A (010)-oriented surface of orthorhombic EuPdIn2 (Cmcm) (terminated by Eu over 2 In) was studied in r2SCAN, where its work function equals 2.89 eV. The (011) surface of Y3Ag3Ga8 (Immm) (ending in Ga over YAg) was studied in r2SCAN, where its work function equals 3.68 eV. Within r2SCAN, the (100) surface of La4Pd3Si (Pmm2) (ending in La2PdSi over La2Pd2) is found to have a work function of 3.34 eV. The (001) surface of NbPt (Pmma) (ending in Pt over Nb) was studied in r2SCAN, where its work function equals 4.98 eV. As measured, Cu3Ge (Pmmn) has a work function of 4.47 eV (epitaxial film on sapphire, average value, Kelvin probe force microscopy). Within r2SCAN, a (010)-oriented surface of orthorhombic Cu3Ge (terminated by half a layer of Cu over CuGe) is found to have a work function of 4.55 eV. A (10-1)-oriented surface of monoclinic Zr3Te4 (C2/m) (terminated by Te over Zr) was studied in r²SCAN+rVV10, where its work function equals 4.09 eV. The (111) surface of pyrite-type PtP2 (Pa-3) (ending in 3 P over P) was studied in r2SCAN, where its work function equals 5.21 eV. Within r2SCAN, a (10-11)-oriented surface of 1H-CaAlSi (terminated by Al over Ca) is found to have a work function of 3.88 eV. Within r2SCAN, a (10-10)-oriented surface of trigonal LaYPt2Ga2 (P-3m1) (terminated by LaY over PtGa) is found to have a work function of 2.67 eV. The (110) surface of Ta12NbO33 (C2) (ending in half a plane of O over 2 O and Ta) was studied in r2SCAN, where its work function equals 7.14 eV. Within r2SCAN, a (110)-oriented surface of monoclinic Ti8C4O3 (C2/m) (terminated by Ti (out of 4 Ti) over C2O) is found to have a work function of 1.66 eV. Within r2SCAN, a (10-11)-oriented surface of rhombohedral Ba7Al(BO3)6 (R-3) (terminated by O over BaO (out of BaO2) and B) is found to have a work function of 4.42 eV. Within r2SCAN, a (110)-oriented surface of Heusler YAu2In (terminated by YAu2In over YAu2In) is found to have a work function of 3.92 eV. A (0001)-oriented surface of hexagonal Ti6Si2B (P-62m) (terminated by Ti3B over Ti3Si2) was studied in r2SCAN, where its work function equals 2.98 eV. Within r2SCAN, the (110) surface of kesterite Cu2ZnSnSe4 (I-4) (ending in Se over CuZn) is found to have a work function of 5.49 eV. A (001)-oriented surface of tetragonal Mn11Pd21 (P4/mmm) (terminated by 4 Pd over 4 Pd and Mn6Pd2) was studied in r2SCAN, where its work function equals 4.79 eV. A (10-10)-oriented surface of hexagonal CrAs (P6_3/mmc) (terminated by As over 2 Cr) was studied in r2SCAN, where its work function equals 5.29 eV. Within r2SCAN, a (100)-oriented surface of orthorhombic Sc5As2Se (Pnma) (terminated by 2 Sc over Se) is found to have a work function of 3.47 eV. Within r2SCAN, the (101) surface of NdFe4Al8 (I4/mmm) (ending in Al over NdFe2Al2) is found to have a work function of 3.89 eV. A (0001)-oriented surface of μ-W6Fe7 (terminated by 3 Fe over W) was studied in r2SCAN, where its work function equals 4.89 eV. A (10-11)-oriented surface of hexagonal Zr6InSn (P-6m2) (terminated by 2 Zr over 2 Zr and ZrSn) was studied in r2SCAN, where its work function equals 3.50 eV. Within r2SCAN, a (0001)-oriented surface of rhombohedral Sc3HfAl8 (R3m) (terminated by 3 Al over Hf) is found to have a work function of 4.23 eV. The (10-11) surface of Sc5Si3 (P63/mcm) (ending in half a plane of Sc over Si, Sc, ScSi, Sc, Si and 2 Sc) was studied in r2SCAN, where its work function equals 3.22 eV. Within r2SCAN, a (111)-oriented surface of cubic Laves phase HfCr2 (terminated by half a layer of Cr over Hf) is found to have a work function of 3.31 eV.